HSE06 hybrid DFT predicts that an O vacancy plus added NH near the interface between amorphous HfO$_{2}$ and the amorphous SiO$_{2}$ beneath it (1.2 Å from interface 1 on the amorphous HfO$_{2}$ side) (remark: one site in one model; a metastable level; the passivant doesn't stay bonded at the defect; includes a wider rearrangement of the stack; its depth differs with its charge; this method missed its lab check) has a transition level above valence band of amorphous HfO2 (+2/+1) of 2.53 eV.
r²SCAN on r²SCAN+rVV10 geometries predicts that a C atom (bonded to 2 H and 2 F) of intact adsorbed CH2F2 on pristine TiN (100) facet (θ = 0.86 nm⁻²) has a Bader charge of C (ground state) of 1.13 e.
HSE06 hybrid DFT predicts that the Sc$_{Zr}$–V$_{O}$ center in monoclinic zirconium(IV) oxide (charge 0, spin 1/2, on the O site with 3 Zr at a mean 2.09 Å, about C1 symmetry, nucleus: Sc with 6 O at 2.06 to 2.22 Å, part of the defect, 4.16 Å from the atom with the most spin) (remark: transition-metal guests' couplings missed their lab check) has an isotropic ⁴⁵Sc hyperfine coupling a of 33.6 MHz and an axial ⁴⁵Sc hyperfine coupling b (A∥ = a + 2b) of 6.74 MHz.
ωB97M-V/SMD//B3LYP-D4 gives the aqueous cleavage of the In-As bond of In(OH)2(H2O)-AsH2 (a cluster model of InAs) by acid hydrolysis with H3O⁺ (6 further explicit waters, etchant at 1 mol/L, hydrolysis) (remark: this method missed its lab check; the metal has fewer neighbors than in many solids, so may react far more easily than its film; the metal may hold too few waters; ωB97M-V's barriers on metals are below measured ones) a Gibbs energy barrier at 25 °C (largest rise from the reactants or any minimum reached first) of 94.6 kJ/mol and a log10 of the Eyring rate per bond in s⁻¹ (25 °C, 1 mol/L of etchant) of -3.8.
rev-vdW-DF2 gives the reaction Rh(cod)(Cp)* + O* → Rh(cyclo[CH2CH2CHCHCH2CHCHCH])(Cp)* + OH* on Rh(211) precovered with 7.9 O per nm² (1.78 nm² cell, cod: 1,5-cyclooctadiene) (remark: the barrier may be too high, as the path starts above the reactants' lowest state; the layer rearranges into a higher form than its reference, and a lower one may exist) a C-H distance in the transition state (breaking bond) of 1.28 Å, a H-O distance in the transition state (forming bond) of 1.34 Å, a magnitude of the transition state's imaginary frequency (rigid slab) of 985 cm-1, a net Bader charge on the adsorbate in the transition state of 0.05 e and a zero-point correction to the forward barrier of -0.07 eV.
optB88-vdW//rev-vdW-DF2 predicts that SiH$_{2}$I$_{2}$/IrSi(011) (b < a < c setting, Si-terminated) with 7.6 Si/nm² preadsorbed (A = 1.57 nm²) (remark: the same calculation in rev-vdW-DF2 missed its lab check on clean surfaces) has an adsorption energy (negative if bound) of -0.69 eV.
r²SCAN+rVV10//rev-vdW-DF2 predicts that the dissociation of adsorbed AlHF into adsorbed AlF and H on the Al/Ru-terminated RuAl(110) surface (remark: this method puts whole depositions too far uphill; the slab's lower magnetic state isn't used) has a reaction energy (each species adsorbed separately) of 0.07 eV.
LC-ωPBE-D3(BJ)/SMD//B3LYP-D4 gives NH$_{3}$-mediated hydrolytic cleavage of the silicon–hydrogen bond of Si(SiH$_{3}$)$_{2}$F-H (a molecular model of silicon) in water (3 added explicit waters, c(etchant) = 1 mol/L, along the associative path) (remark: this method missed its lab check) a Gibbs energy of the reactant complex relative to the separated reactants (25 °C) of 21.1 kJ/mol, a Gibbs energy of the first transition state relative to the separated reactants (Si-O forms and H transfer, 25 °C) of 21.3 kJ/mol, a Gibbs energy of the intermediate relative to the separated reactants (adduct, 25 °C) of 12.1 kJ/mol, a Gibbs energy of the second transition state relative to the separated reactants (Si-H breaks and H transfer, 25 °C) of 54.2 kJ/mol and a Gibbs energy of the product complex relative to the separated reactants (25 °C) of -63.8 kJ/mol.